Calculated properties

When SiBr2 adsorbed on Si-terminated tetragonal WSi2(112) is calculated with optB88-vdW//rev-vdW-DF2 (remark: the same calculation in rev-vdW-DF2 missed its lab check), the adsorption energy (negative if bound) is -2.25 eV and the formation energy (against HBr(g), SiH4(g) and H2(g)) is -2.52 eV. We ran LAK + Boltzmann transport with a constant mean free path on cubic Y₃PbC in Pm3̄m (cell and coordinates from the r²SCAN meta-GGA) (remark: the same calculation in r2SCAN missed its lab check) and found that its ordinary weak-field Hall coefficient at 295 K (negative if electron-like) is -7.73 ×10⁻¹⁰ m³/C. When SiC in P63mc (4H polytype, in shear on (11-22) along [11-2-3], other stresses relaxed) is calculated with HSE06 on r2SCAN geometries (remark: the same calculation in r2SCAN missed its lab check), the ideal shear strength (estimated at r2SCAN's peak strain) is 58.4 GPa. When an O atom (neighbours Zn at 2.05 Å (which has 4 O), Ga at 2.08 Å (4 O), In at 2.16 Å (6 O), In at 2.19 Å (6 O); 3.81 Å from the defect) at interstitial H (charge -1; as H on metal; nearest metals Ga at 1.8 Å, In at 2.1 Å, Zn at 2.6 Å, Zn at 2.7 Å and In at 3.0 Å) in amorphous In-Ga-Zn oxide (In:Ga:Zn = 2:1:1) is calculated with LAK on r2SCAN geometries (remark: such values missed their lab check; a learned potential made the glass; usually not the lowest form at this charge), the quadrupole coupling C_Q of ¹⁷O is 1.31 MHz and the field-gradient asymmetry η is 0.26. When a Si atom (in Cl5Si2; bonded to 3 Cl and Si) of the adsorbed product of the step O-H* + Si2Cl6 → O-Si(SiCl3)Cl2* + HCl (SiCl3 = trichlorosilyl) on α-cristobalite SiO2(101) with 4.9 single silanols per nm² (coverage 0.61 per nm²) is calculated with r2SCAN on r2SCAN+rVV10 geometries (remark: the product may have lower forms), the Bader charge of Si (ground state) is 2.07 e, the Bader charge of Si (with the core hole, counting its charge) is 1.37 e and the adsorbate's gain of Bader electrons with the core hole (which overstates the charge transfer) is 0.09. We ran ωB97M-V//ωB97X-D3(BJ) on gaseous GeH3(OMe) (name: methoxygermane) (remark: not checked against measurements; the ion is at best metastable) and found that its adiabatic electron affinity is -0.67 eV and its anion vertical detachment energy is 1.12 eV. We ran ωB97M-V//PBE0-D3(BJ) on the gas-phase reaction GeH3(OtBu) → GeH2 + tBuOH (remark: not checked against measurements) and found that its reaction enthalpy at 298 K is 158.7 kJ/mol, its Gibbs energy of reaction at 298 K and 1 bar is 112 kJ/mol, its Gibbs energy of reaction at 500 K and 1 bar is 79 kJ/mol and its Gibbs energy of reaction at 700 K and 1 bar is 47 kJ/mol. We ran LDA on Hf₀.₅Zr₀.₅O₂:Pb (Pca2₁, 6.25% cation-site substitution, 3.12% of O sites vacant for charge balance) (zero stress, one Hf₁₅Zr₁₅Pb₂O₆₂ special quasirandom structure (SQS)) (remark: not checked against measurements) and found that its Hill bulk modulus is 197 GPa and its Hill shear modulus is 101 GPa.